DFT results

1. bilayer Ta2Pd3Te5: r2SCAN+rVV10 normal stiffness per unit area 55.1 GPa/nm, ks 18.3 GPa/nm, van der Waals gap (nucleus to nucleus) 2.92 Å
2. Be₃ZnO₄ (space group I-42m): r2SCAN meta-GGA bulk modulus 202 GPa
3. W₄VB₃ (space group P4/mbm): r2SCAN meta-GGA net magnetization 0.00 μB/atom
4. interface between Ti₂AlC and InAs (001): r2SCAN meta-GGA γ_int -0.246 J m⁻²
5. Pbam Ru5Si3(110) on P4/mbm V3B2(201): r2SCAN+rVV10 work of separation 5.66 J m⁻², minimum interfacial distance 2.07 Å, junction contact potential 0.0829 eV
6. B1 KF (100)/monoclinic CaGa₄O₇ (110): r2SCAN+rVV10 work of separation 0.925 J m⁻², minimum interfacial distance 1.87 Å, interface dipole (ID) -2.49 eV
7. AlRh on top of amorphous Al₂O₃: r2SCAN meta-GGA (remark: a learned potential made the glass; this method failed a lab check: effective work function on HfO₂) effective work function 4.38 eV
8. GaN/AlN on Al0.6875Ga0.3125N(10−10): HSE06+SOC (remark: this method failed a lab check: barrier for holes) ΔEv (first layer relative to the second layer) 0.920 eV [measured: the interface of AlN with GaN (wurtzite): valence band offset 0.6 eV (in size, nanostructure, nonpolar side facets of nanorod heterostructure, polarisation-free, cross-sectional scanning photoelectron microscopy)]
9. scheelite-type CaWO₄ (001)/cubic CaO (100) stack: r2SCAN+rVV10 with HSE06 band edges ΔEv (film relative to the substrate) -1.68 eV, ΔEc (film relative to the substrate) -1.41 eV
10. VAl₂O₄ (space group P4₁22): r2SCAN meta-GGA volume per atom 9.5 Å^3/atom
11. YB2C4 (space group Cmcm): DFT (PBEsol) crystal density 3.46 g/cc, formation energy ΔEcp relative to the most competing phases 98 meV atom⁻¹, electronic density of states at the Fermi level N(EF) 0.21 per eV per atom
12. CdSe/Cd₀.₁₂₅Mg₀.₈₇₅Se₀.₈₁₂₅Te₀.₁₈₇₅ interface grown on Zn₀.₁₂₅Cd₀.₈₇₅Se(001): HSE06+SOC ΔEc (second layer relative to the first layer) 1.08 eV, ΔEv (first layer relative to the second layer) 0.324 eV, calculated band gap of the first layer 1.37 eV, calculated band gap of the second layer 2.77 eV
13. P2/c GdTaO4(010) on P-3m1 La2O3(0001): r2SCAN+rVV10 with HSE06 band edges (remark: 4f levels left out) ΔEv (film relative to the substrate) -1.55 eV, ΔEc (film relative to the substrate) -1.22 eV
14. body-centered cubic Mo (110)/zircon-type HfSiO₄ (101), fit 2: r2SCAN+rVV10 (remark: this method failed a lab check: work of separation) work of separation 2.10 J m⁻²
15. rutile-type IrO₂ (110)/SiO₂ (001) [P4₁2₁2]: r2SCAN+rVV10 minimum interfacial distance 1.66 Å
16. Pnnm RuP2(101) on Pnnm FeP2(101): r2SCAN+rVV10 with HSE06 band edges ΔEv (film relative to the substrate) 0.509 eV, ΔEc (film relative to the substrate) -0.0595 eV
17. trigonal PtSe₂ (0001)/cubic Li₂Se (111), fit 2: r2SCAN+rVV10 minimum interfacial distance 2.90 Å, interface dipole (ID) 0.465 eV
18. Fm-3m Ag(110) on P42/mnm SnO2(100), fit 2: r2SCAN+rVV10 with HSE06 band edges (remark: this method failed a lab check: a barrier's change between two metals on one substrate) n-type barrier height -0.377 eV, p-type barrier height 3.23 eV [measured: Ag on SnO2: Schottky barrier for electrons 0.65 eV (298 K, photoresponse)]
19. Au on AlP(110): r2SCAN with HSE06 band edges (remark: this method failed a lab check: a barrier's change between two contacts on one III–V crystal; this method failed a lab check: a barrier's change between two nitrides or other such compounds on Si or Ge) n-type barrier height 1.00 eV, p-type barrier height 1.26 eV
20. orthorhombic FeAl₃Si₂ (001)/cubic BaZrO₃ (100): r2SCAN+rVV10 (remark: this method failed a lab check: work of separation) work of separation 2.15 J m⁻²
21. hexagonal Nb₅N₆ (10-10)/cubic PbTe (100): r2SCAN+rVV10 minimum interfacial distance 2.59 Å, interface dipole (ID) -0.238 eV
22. monolayer GaS supported on graphite: r2SCAN+rVV10 work per unit area to rigidly separate the interface 0.285 J m⁻², interfacial spacing 3.41 Å, contact work function 4.34 eV, vacuum level (VL) shift due to the added sheet 0.201 eV
23. In₄BiSb₃O₁₆ (space group P-1): r2SCAN meta-GGA crystal density 7.13 g/cc, formation energy ΔEcp relative to the most competing phases 14 meV atom⁻¹, cohesive energy 4.32 eV atom⁻¹
24. tetragonal BiOBr (001)/rhombohedral NaInS₂ (10-14): r2SCAN+rVV10 work of separation 0.357 J m⁻², minimum interfacial distance 2.97 Å, interface dipole (ID) -0.320 eV